First-principles data

Within GAM, orthorhombic Ni₂AgCu₅ in Pmm2 (remark: doubtful: it includes the strain energy of another functional's geometry) is found to have a ΔE_f of 0.13 eV atom⁻¹.

VFe2C in Pna21 was studied in PBEsol+DMFT, where its largest local d moment surviving at long times in the paramagnet equals 0.700 μB, its largest equal-time local magnetic moment of any d shell equals 1.925 μB and its effective mass enhancement equals 1.760.

the trigonal TaMo₅(112̄0) surface in P3̄m1 (8.9 Å thick layer) was studied in DFT-PBEsol (remark: doubtful), where its DOS within ~0.2 eV of E_F equals 0.759 states/eV per atom.

Within MS0, a neutral Y interstitial in tetragonal Y₄Ag in I4/m (25-atom supercell, Ag-rich conditions) (remark: doubtful: it includes the strain energy of another functional's geometry) is found to have a formation enthalpy of 2.49 eV.

Within DFT-HSE06, Ag substituting for Rh in tetragonal ScRh₂Pt in P4/mmm (6.25% Ag-doped) is found to have a DOS within ~0.4 eV of E_F of 0.596 states/eV per atom.

Within DFT-r2SCAN, monoclinic Na₂Pb₂S₃ in C2/m is found to have an arithmetic mean of the Voigt and Reuss shear moduli of 14.14 GPa, a Young's modulus (Voigt–Reuss–Hill average) of 35.61 GPa, a Poisson's ratio (Voigt–Reuss–Hill average) of 0.259, a v_L (polycrystal) of 3.077 km s⁻¹, an aggregate shear-wave velocity V_S of 1.754 km s⁻¹ and an elastic Debye temperature θ_D of 189.5 K.

Within DFT-r2SCAN, rhombohedral CrGa₂AlO₆ in R3 is found to have a unit-cell edge length a of 4.933 Å and a c lattice constant of 13.34 Å.

HfTiAu2 in C2/m was studied in DFT (LDA) (remark: doubtful: it includes the strain energy of another functional's geometry), where its enthalpy of mixing ΔH_mix from the Pmma end members TiAu and HfAu equals 5.338 meV per atom.

Ta substituting for Ti (next to 3 S and 3 Se) in triclinic Ti₂Pt₃S₅Se₅ in P1 (1/4 substitution) was studied in r²SCAN+D3(BJ), where its calculated widest band gap in the vicinity of the Fermi level equals 0.473 eV and its calculated ε(lowest unoccupied) − ε(highest occupied) equals 0.000 eV.

Within DFT-PBEsol, the tetragonal PdAu₄Ag₄(001) surface in I4/mmm (6.0 Å thick layer) is found to have an E_surf of 1.28 J m⁻².

Ti8CN4 in P-4m2 was studied in optB88-vdW, where its DOS within ~0.4 eV of E_F equals 0.563 states/eV per atom.

tetragonal TiIr₂Ga in I4/mmm was studied in PET-OMat-S (machine-learned potential), where its bulk modulus B_0 equals 226 GPa.

Within DFT-PBEsol, the cubic CdSe(110) surface in F4̄3m (10.8 Å thick layer) is found to have an E_vac − E_VBM of 5.65 eV. In the lab, CdSe (wurtzite, P63mc) shows an ionisation energy of 6.62 eV ((110) face, photothreshold).

Sn substituting for Zn (6-fold site) in monoclinic Y₂AuZn₅ in P2₁/m (1/20 substitution) was studied in DFT-r2SCAN, where its DOS within ~0.4 eV of E_F equals 0.493 states/eV per atom.

Within EAM (force field), NiCuAl3 in R3m (remark: doubtful: it relaxed to a cell whose proportions differ from the given one's by over 8%) is found to have a minimum optical phonon frequency ω_min at the Γ point (imaginary modes negative) of 60.68 cm⁻¹.

Within DFT-r2SCAN, orthorhombic Rh₄CuAl₃ in Pmmm is found to have a DOS within ~0.4 eV of E_F of 0.387 states/eV per atom.

CsKNH5 in Cm was studied in B3PW91, where its calculated band-gap energy equals 4.74 eV.

P substituting for Se (site 1 of 3) in rhombohedral Zn₇S₄Se₃ in R3m (1/9 substitution) was studied in DFT-r2SCAN, where its ΔE_sub equals 2.00 eV.

Within optB88-vdW, TaWV2S8 in P3m1 is found to have a DOS within ~0.4 eV of E_F of 0.416 states/eV per atom, a spin polarization ratio near the Fermi energy of -14.63 % and a maximum local spin moment of 0.854 μB.

trigonal LaAlPbGe in P3m1 was studied in PBEsol+SOC (remark: doubtful: it includes the strain energy of another functional's geometry), where its ΔE_f equals -0.32 eV atom⁻¹.

A (110) film of Zr3Fe2Cu (about 9 Å thick, with Ag for the outermost Cu) was studied in DFT-PBEsol, where its mean NN distance equals 2.600 Å, its thickness t measured between outermost atomic centres equals 6.786 Å and its nearest-neighbor distance between a substituted site and the rest of the film equals 2.839 Å.

Si substituting for In (next to 2 P and 2 Sb) in orthorhombic In₄P₃Sb in Pmm2 (1/16 substitution) was studied in SevenNet-l3i5 (machine-learned potential), where its ΔE_sub equals 0.46 eV.

Within OFR2, Cd substituting for Al in cubic Nb₆WAl in Pm3̄ (1/4 substitution) is found to have a DOS within ~0.4 eV of E_F of 0.855 states/eV per atom.

Within DFT-r2SCAN, Hg substituting for Cu in trigonal Sr₃Cu₂Zn₂As₄ in P3̄m1 (1/6 substitution) is found to have a DOS within ~0.4 eV of E_F of 0.147 states/eV per atom.